First-principles data

HgK2GeSe4 in I-42m was studied in HSE06 hybrid DFT, where its theoretical min. direct gap equals 2.43 eV.
Within HSE06 hybrid DFT, Be5K2H12 in P1 is found to have a theoretical min. direct gap of 6.24 eV.